Computed values

PBEsol predicts that Zr2S in Pnnm, orthorhombic has a superconducting temperature at other mu star (0.10) of 0.69 K and a superconducting temperature at other mu star (0.16) of 0.00 K. r2SCAN predicts that Ca3InP3 in Pnma, orthorhombic has a rms displacement at 298 K (Ca, a) of 0.102 Å, a rms displacement at 298 K (Ca, b) of 0.099 Å, a rms displacement at 298 K (Ca, c) of 0.108 Å, a rms displacement at 298 K (In, a) of 0.097 Å, a rms displacement at 298 K (In, b) of 0.087 Å and a rms displacement at 298 K (In, c) of 0.094 Å. r2SCAN predicts that Nb2O5 in P2_12_12_1, orthorhombic has an elastic constant (C44) of 49.8 GPa, an elastic constant (C55) of 51.0 GPa and an elastic constant (C66) of 24.2 GPa. r2SCAN predicts that Mn11Pd21 in P4/mmm, tetragonal has a rms displacement at 298 K (Mn, c) of 0.080 Å, a rms displacement at 298 K (Mn, perpendicular to c) of 0.082 Å, a rms displacement at 298 K (Pd, c) of 0.079 Å and a rms displacement at 298 K (Pd, perpendicular to c) of 0.075 Å. r²SCAN+U predicts that BaCoIrO6 in P312, trigonal has a volume of 14 Å³/atom. r²SCAN+rVV10 predicts that Ge2Sb2Se5 in P-3m1 (remark: has imaginary modes; without LO-TO splitting) has a highest zone-center phonon of 210 cm-1. r²SCAN+U gives Sr2LaMoO6 in C2/m, monoclinic (remark: without LO-TO splitting) a highest zone-center phonon of 750 cm-1. r2SCAN gives KSmP2S6 in P2_1, monoclinic (remark: signs depend on the cell's orientation) an electrons' part of the Pockels coefficient (r12) of 0.30 pm/V, an electrons' part of the Pockels coefficient (r22) of 1.08 pm/V, an electrons' part of the Pockels coefficient (r61) of 0.30 pm/V, an electrons' part of the Pockels coefficient (r41) of -0.16 pm/V, an electrons' part of the Pockels coefficient (r32) of -0.14 pm/V and an electrons' part of the Pockels coefficient (r43) of -0.13 pm/V. r2SCAN gives CaRu2O6 in Pnma, orthorhombic a rms displacement at 298 K (Ca, a) of 0.087 Å, a rms displacement at 298 K (Ca, b) of 0.073 Å, a rms displacement at 298 K (Ca, c) of 0.070 Å, a rms displacement at 298 K (Ru, a) of 0.053 Å, a rms displacement at 298 K (Ru, b) of 0.055 Å and a rms displacement at 298 K (Ru, c) of 0.056 Å. HSE06 with spin–orbit coupling predicts that conduction electrons in SiO2 in Cc, monoclinic has a highest power factor over relaxation time (300 K) of 3.1 ×10¹⁰ W/(m K² s), a highest power factor over relaxation time (600 K) of 8.7 ×10¹⁰ W/(m K² s) and a highest power factor over relaxation time (900 K) of 16 ×10¹⁰ W/(m K² s). r²SCAN+rVV10 gives BiScSe3 in P21/m (at 300 K) a median free path (heat carriers) of 36 nm, a median speed (heat carriers) of 1.7 km/s and a median lifetime (heat carriers) of 21 ps. HSE06 with spin–orbit coupling gives free holes in Zr2Ru3Sb2 in R3m, rhombohedral a Seebeck coefficient at 900 K (doping 1e+18 per cm³) of 593 μV/K, a Seebeck coefficient at 900 K (doping 1e+19 per cm³) of 429 μV/K, a Seebeck coefficient at 900 K (doping 1e+20 per cm³) of 241 μV/K and a Seebeck coefficient at 900 K (doping 1e+21 per cm³) of 91 μV/K. r²SCAN+rVV10 and r²SCAN gives Rb2AgBr3 in Pnma, orthorhombic a strongest infrared line of 99 cm-1, a strongest infrared line's intensity of 59.3 km/mol, a total infrared intensity of 286 km/mol and a highest polar longitudinal frequency of 150 cm-1. r2SCAN gives C15 Laves phase BaPd2 in Fd-3m, cubic a rms displacement along one axis at 298 K (Ba) of 0.109 Å and a rms displacement along one axis at 298 K (Pd) of 0.098 Å. r2SCAN gives ScRhTe in F-43m, cubic (300 K) a frequency below which heat is carried in 100 nm grains (50%) of 87 cm-1 and a frequency below which heat is carried in 100 nm grains (90%) of 142 cm-1. r²SCAN+rVV10 predicts that BaInGeF in P4/nmm, tetragonal (300 K) (remark: metallic, and in good metals electrons carry most of the heat; the lattice part leaves out scattering by electrons, so may be too high) has a lattice thermal conductivity of 3.2 W/(m K), an isotopically pure lattice thermal conductivity of 3.2 W/(m K), a lattice thermal conductivity in 100 nm grains of 2.3 W/(m K), a lattice thermal diffusivity of 1.9 mm²/s, an isochoric heat capacity of 1.68 MJ/(m³ K) and a heat capacity weighted anharmonic linewidth percent of frequency of 2.2.